Simulation summary

We ran r2SCAN+rVV10 on TlGa2UBr8 [No. 10] and found that its total magnetic moment per atom is 0.0 μB per atom.
We ran r2SCAN+rVV10 on TlAuUTe3 [No. 11] and found that its total magnetic moment per atom is 0.3 μB per atom.
When Zn2CoTa2O8 [No. 15] is calculated with r2SCAN+U, the total magnetic moment per atom is 0.2 μB per atom.
We ran r2SCAN on NbMo4Cr [P4/mmm] and found that its total magnetic moment per atom is 0.1 μB per atom.
When Ba2YbUO6 [No. 2] is calculated with r2SCAN+U, the total magnetic moment per atom is 0.0 μB per atom.
We ran r2SCAN+rVV10 on RbMnNpS4 [No. 11] and found that its total magnetic moment per atom is 1.0 μB per atom.
We ran r2SCAN+rVV10 on UHICl [No. 160] and found that its total magnetic moment per atom is 0.0 μB per atom.
We ran r2SCAN on NaIrAsO6 [No. 163] and found that its total magnetic moment per atom is 0.0 μB per atom.
We ran r2SCAN+rVV10 on CsLiNpCl6 [No. 163] and found that its total magnetic moment per atom is 0.3 μB per atom.
We ran r2SCAN+U on NiRhO2 [Pmmm] and found that its total magnetic moment per atom is 0.0 μB per atom.
We ran r2SCAN+rVV10 on K3AcNp2S6 [No. 12] and found that its total magnetic moment per atom is 0.7 μB per atom.
When GdFe2AsN [No. 63] is calculated with r2SCAN, the total magnetic moment per atom is 0.0 μB per atom.
When Sr6Ti3MoO14 [No. 25] is calculated with r2SCAN+U, the total magnetic moment per atom is 0.0 μB per atom.
When YFe4Si6 [No. 121] is calculated with r2SCAN, the total magnetic moment per atom is 0.0 μB per atom.
We ran r2SCAN+U on LiPbNpCl6 [No. 163] and found that its total magnetic moment per atom is 0.4 μB per atom.
When Cs2KMn(CN)6 [No. 14] is calculated with r2SCAN, the total magnetic moment per atom is 0.1 μB per atom.
We ran r2SCAN+U on CuGaRhO4 [No. 74] and found that its total magnetic moment per atom is 0.0 μB per atom.
We ran r2SCAN on ordered Zr0.75Ti0.25Co2 [No. 160] and found that its total magnetic moment per atom is 0.7 μB per atom.
When MnSn2Te3 [Pnma] is calculated with r2SCAN+rVV10, the total magnetic moment per atom is 0.0 μB per atom.
When La3AlSn [No. 12] is calculated with r2SCAN, the total magnetic moment per atom is 0.2 μB per atom.
We ran r2SCAN on Co2NiAl4 [No. 166] and found that its total magnetic moment per atom is 0.0 μB per atom.
When Sc6Co5Pd [Cmmm] is calculated with r2SCAN, the total magnetic moment per atom is 0.1 μB per atom.
We ran r2SCAN on LiGdSi [No. 189] and found that its total magnetic moment per atom is 0.0 μB per atom.
We ran r2SCAN on Na3Mn2ScSe6 [No. 12] and found that its total magnetic moment per atom is 0.7 μB per atom.
When RbSrCrO4 [No. 11] is calculated with r2SCAN+U, the total magnetic moment per atom is 0.1 μB per atom.
When grattarolaite (Fe3O3(PO4)) [No. 160] is calculated with r2SCAN+U, the total magnetic moment per atom is 0.0 μB per atom.
We ran r2SCAN on Cu2FeGeSe4 [No. 121] and found that its total magnetic moment per atom is 0.0 μB per atom.
When CrPSe4 [No. 2] is calculated with r2SCAN+rVV10, the total magnetic moment per atom is 0.0 μB per atom.
We ran r2SCAN on FePt6Ag [No. 123] and found that its total magnetic moment per atom is 0.6 μB per atom.
We ran r2SCAN+U on Li4NiCo3(PO4)4 [Pm] and found that its total magnetic moment per atom is 0.0 μB per atom.
We ran r2SCAN+U on Mo2(PO4)3 [No. 2] and found that its total magnetic moment per atom is 0.0 μB per atom.
We ran r2SCAN+rVV10 on Tl3PaU3S8 [No. 166] and found that its total magnetic moment per atom is 0.7 μB per atom.